{"compound": "(116) As2Ca2OSr2 surface", "space_group": "I4/mmm", "system": "terminated by half a plane of Ca, with As beneath", "method": "r2SCAN+rVV10", "filled surface-state level above E_v [eV]": 0.16, "bulk CBM minus lowest unoccupied surface-state energy [eV]": 0.20, "half the trace of the surface stress tensor (tensile positive) [N/m]": 0.2}
{"compound": "(010) BeCdTe2 surface", "space_group": "Pmc21", "system": "Te-terminated, with Be beneath", "method": "r2SCAN+rVV10", "filled surface-state level above E_v [eV]": 0.13, "half the trace of the surface stress tensor (tensile positive) [N/m]": 0.2}
{"compound": "(20-1) perrierite-type O22Si4Sr4Ti5 surface", "space_group": "C2/m", "system": "terminated by half a plane of Ti, with 2 O beneath", "method": "DFT-r2SCAN", "filled surface-state level above E_v [eV]": 0.27, "half the trace of the surface stress tensor (tensile positive) [N/m]": 1.0}
{"compound": "Na2O2", "space_group": "P-62m", "system": "(10-11) surface, ending in half a plane of Na over Na and O", "method": "DFT-r2SCAN", "filled surface-state level above E_v [eV]": 0.75, "bulk CBM minus lowest unoccupied surface-state energy [eV]": 0.82, "half the trace of the surface stress tensor (tensile positive) [N/m]": 0.3}
{"compound": "AgTeO2(NO3)", "space_group": "Pbcn", "system": "(100) surface, ending in O over O and AgTeON", "method": "DFT-r2SCAN", "filled surface-state level above E_v [eV]": 0.19, "half the trace of the surface stress tensor (tensile positive) [N/m]": 0.0}
{"compound": "CaMoO4", "space_group": "I41/amd", "system": "(101) surface, ending in O over Mo, O and 2 O", "method": "DFT-r2SCAN", "filled surface-state level above E_v [eV]": 0.92, "half the trace of the surface stress tensor (tensile positive) [N/m]": 0.3}
{"compound": "(10-10) 6H-Ba3Cr2MoO9 surface", "system": "terminated by 2 O, with Ba2Cr2O2 beneath", "method": "r2SCAN+U", "filled surface-state level above E_v [eV]": 0.42, "half the trace of the surface stress tensor (tensile positive) [N/m]": 0.0}
{"compound": "La3CoInS7", "space_group": "P63", "system": "(10-10) surface, ending in half a plane of Co over S", "method": "DFT-r2SCAN", "filled surface-state level above E_v [eV]": 0.37, "half the trace of the surface stress tensor (tensile positive) [N/m]": -0.3}
{"compound": "(101) Ag2P2S11Ti2 surface", "space_group": "Pnma", "system": "terminated by 2 S, with AgS beneath", "method": "r2SCAN+rVV10", "filled surface-state level above E_v [eV]": 0.24, "half the trace of the surface stress tensor (tensile positive) [N/m]": 0.1}
{"compound": "(100) triclinic cupric tungstate surface", "space_group": "P-1", "system": "terminated by half a plane of Cu, with 2 O, 2 O, W, W, 2 O, 2 O and 2 Cu beneath", "method": "DFT-r2SCAN", "filled surface-state level above E_v [eV]": 0.24, "half the trace of the surface stress tensor (tensile positive) [N/m]": -1.7}
{"compound": "(110) weberite-type La3NbO7 surface", "space_group": "Pnma", "system": "terminated by half a plane of O, with O, O, 2 O, 2 O, 2 La, La2Nb2, 2 La, 2 O, 2 O, O, O, 2 O and O beneath", "method": "DFT-r2SCAN", "filled surface-state level above E_v [eV]": 0.16, "half the trace of the surface stress tensor (tensile positive) [N/m]": 1.5}
{"compound": "(10-14) norsethite barium magnesium carbonate surface", "space_group": "R-3m", "system": "O-terminated, with 2 O beneath", "method": "DFT-r2SCAN", "filled surface-state level above E_v [eV]": 0.12, "half the trace of the surface stress tensor (tensile positive) [N/m]": 1.2}
{"compound": "(011) C12H16CuN4O4 surface", "space_group": "P21/c", "system": "H-terminated, with 4 H (out of CH4), C (out of CH4) and C2H beneath", "method": "r2SCAN+rVV10", "filled surface-state level above E_v [eV]": 0.10, "half the trace of the surface stress tensor (tensile positive) [N/m]": 0.2}
{"compound": "(100) CrF5Rb2 surface", "space_group": "Pnma", "system": "terminated by Rb (out of RbCr), with 2 F, F, Cr (out of RbCr), Rb2F4 and RbCr beneath", "method": "r2SCAN+U", "filled surface-state level above E_v [eV]": 0.65, "half the trace of the surface stress tensor (tensile positive) [N/m]": 0.1}
{"compound": "(010) CaCuLaSSe2 surface", "space_group": "Cmcm", "system": "Ca-terminated, with 2 Se beneath", "method": "DFT-r2SCAN", "filled surface-state level above E_v [eV]": 0.20, "half the trace of the surface stress tensor (tensile positive) [N/m]": -0.9}
{"compound": "(100) tetragonal inverse spinel magnesium orthostannate surface", "system": "terminated by half a plane of O, with half a plane of Mg, half a plane of O and MgSn beneath", "method": "DFT-r2SCAN", "filled surface-state level above E_v [eV]": 1.24, "bulk CBM minus lowest unoccupied surface-state energy [eV]": 0.46, "half the trace of the surface stress tensor (tensile positive) [N/m]": 0.3}
{"compound": "Sr3YFeO6", "space_group": "R-3c", "system": "(10-11) surface, ending in half a plane of Fe over O", "method": "r2SCAN+U", "filled surface-state level above E_v [eV]": 0.31, "bulk CBM minus lowest unoccupied surface-state energy [eV]": 1.26, "half the trace of the surface stress tensor (tensile positive) [N/m]": -0.3}
{"compound": "Na2CrO4·4H2O", "space_group": "P21/c", "system": "(010) surface, ending in OH over H", "method": "DFT-r2SCAN", "filled surface-state level above E_v [eV]": 0.62, "bulk CBM minus lowest unoccupied surface-state energy [eV]": 0.12, "half the trace of the surface stress tensor (tensile positive) [N/m]": 0.1}
{"compound": "(110) Ga2Ge2O7 surface", "space_group": "C2/m", "system": "terminated by 2 O, with Ga beneath", "method": "DFT-r2SCAN", "filled surface-state level above E_v [eV]": 0.59, "bulk CBM minus lowest unoccupied surface-state energy [eV]": 0.11, "half the trace of the surface stress tensor (tensile positive) [N/m]": 5.6}
{"compound": "(0001) O6PdSrTe surface", "space_group": "P312", "system": "terminated by half a plane of Sr, with 3 O beneath", "method": "DFT-r2SCAN", "filled surface-state level above E_v [eV]": 0.14, "half the trace of the surface stress tensor (tensile positive) [N/m]": -0.9}
{"compound": "In2O3", "space_group": "Pbca", "system": "(001) surface, ending in O over In and O", "method": "DFT-r2SCAN", "filled surface-state level above E_v [eV]": 0.34, "half the trace of the surface stress tensor (tensile positive) [N/m]": 0.0}
{"compound": "(001) stannic pyrophosphate surface", "space_group": "P-1", "system": "O-terminated, with PO beneath", "method": "DFT-r2SCAN", "filled surface-state level above E_v [eV]": 0.12, "bulk CBM minus lowest unoccupied surface-state energy [eV]": 0.78, "half the trace of the surface stress tensor (tensile positive) [N/m]": 2.0}
{"compound": "GaRhF6", "space_group": "R-3", "system": "(01-12) surface, ending in F over 2 F", "method": "DFT-r2SCAN", "filled surface-state level above E_v [eV]": 0.73, "bulk CBM minus lowest unoccupied surface-state energy [eV]": 0.15, "half the trace of the surface stress tensor (tensile positive) [N/m]": 0.6}
{"compound": "(100) iron(III) molybdate surface", "space_group": "Pbcn", "system": "O-terminated, with O and MoO beneath", "method": "r2SCAN+U", "filled surface-state level above E_v [eV]": 0.32, "half the trace of the surface stress tensor (tensile positive) [N/m]": 0.6}
{"compound": "(101) ordered Mg0.5Zn0.5O surface", "space_group": "I-42d", "system": "terminated by half a plane of O, with Mg, O and Zn beneath", "method": "DFT-r2SCAN", "filled surface-state level above E_v [eV]": 0.40, "half the trace of the surface stress tensor (tensile positive) [N/m]": 0.3}
{"compound": "(101) cesium hydrogen sulfide surface", "space_group": "I4/m", "system": "Cs-terminated, with CsS2H beneath", "method": "r2SCAN+rVV10", "filled surface-state level above E_v [eV]": 0.18, "half the trace of the surface stress tensor (tensile positive) [N/m]": 0.2}
{"compound": "(100) F6GaY surface", "space_group": "Fm-3m", "system": "F-terminated, with YGaF4 beneath", "method": "DFT-r2SCAN", "filled surface-state level above E_v [eV]": 1.46, "bulk CBM minus lowest unoccupied surface-state energy [eV]": 0.28, "half the trace of the surface stress tensor (tensile positive) [N/m]": 0.5}
{"compound": "(10-10) F6NiPdZn surface", "space_group": "P-31c", "system": "terminated by ZnF2 (out of ZnNiF4), with NiF2 (out of ZnNiF4) and Pd2F4 beneath", "method": "r2SCAN+U", "filled surface-state level above E_v [eV]": 0.22, "bulk CBM minus lowest unoccupied surface-state energy [eV]": 0.61, "half the trace of the surface stress tensor (tensile positive) [N/m]": 0.8}
{"compound": "(001) dicesium sodium hexacyanocobaltate surface", "space_group": "P21/c", "system": "N-terminated, with half a plane of Cs and C beneath", "method": "DFT-r2SCAN", "filled surface-state level above E_v [eV]": 0.24, "half the trace of the surface stress tensor (tensile positive) [N/m]": 0.0}
{"compound": "Sr4FeSbO8", "space_group": "Cmmm", "system": "(010) surface, ending in 2 O over 2 Sr", "method": "r2SCAN+U", "filled surface-state level above E_v [eV]": 0.21, "half the trace of the surface stress tensor (tensile positive) [N/m]": 1.5}
{"compound": "Te2Se", "space_group": "R3m", "system": "(11-20) surface, ending in Te2Se over Te2Se", "method": "r2SCAN+rVV10", "filled surface-state level above E_v [eV]": 0.17, "half the trace of the surface stress tensor (tensile positive) [N/m]": -0.1}
{"compound": "Na3GaS3", "space_group": "P21/c", "system": "(001) surface, ending in S over Na", "method": "DFT-r2SCAN", "filled surface-state level above E_v [eV]": 0.15, "half the trace of the surface stress tensor (tensile positive) [N/m]": 0.1}